DFT results

- GeSi11 (space group Pmm2), neutral Si vacancy (V_Si) (site 3 of 7), Si-rich limit, 24-atom supercell: DFT (LDA) (remark: doubtful: it includes the strain energy of another functional's geometry) formation energy 3.9 eV
- PtZnGa8(0 1 0) surface (space group C222), 11.5 Å thick: DFT-PBE surface energy 0.6 J/m²
- HfZrCN(11-20) surface (space group R3m), 9.7 Å thick: DFT-PBEsol mean distance to the nearest neighbour 2.191 Å, distance between the film's outermost nuclei 8.074 Å, shortest distance between two atoms 2.116 Å
- ordered HgSe0.5Te0.5(11-20) surface (space group P3m1), 4.6 Å thick: SCAN (remark: doubtful: it includes the strain energy of another functional's geometry) surface energy 0.1 J/m²
- CoPtGe2(1 0 0) surface (space group Pmn2_1), 5.4 Å thick: r2SCAN+rVV10 work function 4.8 eV
- Zr4PtZn (space group C2/m): DFT (LDA) volume 19 Å³ per atom
- Ruddlesden-Popper Ba2PbO4 (space group I4/mmm), (001) surface, 13.3 Å film: PBE+D3(BJ) electron affinity 2.4 eV
- ordered MgS0.25Se0.75(11-20) surface (space group P-6m2), 11.1 Å thick: DFT-PBEsol electron affinity 3.2 eV
- fluoroperovskite CsCaF3, neutral O in an interstitial position (O_i), 35-atom cell, chemical potentials of the pure elements: PBE+D3(BJ) (remark: doubtful: it includes the strain energy of another functional's geometry) formation energy 2.6 eV
- CoS2 (space group Pa-3), neutral N interstitial, 24-atom cell: DFT-PBEsol largest shift of a host atom 0.512 Å
- VO2(R), neutral O vacancy (Vac_O), 24-atom supercell: DFT-PBEsol density of states within about 0.4 eV of the Fermi level 0.570 states/eV per atom, spin polarisation near the Fermi level 48.86 %, largest spin moment on one atom 1.326 μB
- TaReS2Te2 (space group Imm2), (110) surface, 10.2 Å film: DFT-PBE work function 4.7 eV
- Si2CGe (space group P-4m2): optB88-vdW (remark: doubtful: it includes the strain energy of another functional's geometry) formation energy 0.3 eV per atom
- ordered Ge0.5Si0.5S2 (space group I-4), Ga atom occupying a Si lattice site (Ga_Si), site fraction 1/5: DFT-PBE net spin moment of the cell 0.976 μB, largest spin moment on one atom 0.082 μB
- zinc-blende Si0.5Ge0.5(1 1 0) surface (space group F-43m), d_slab = 9.9 Å, hydrogen termination: RPBE ionization potential 4.5 eV
- Ru2NiAl3(0 1 0) surface (space group Cmmm), 12.3 Å thick: DFT-PBEsol work function 4.9 eV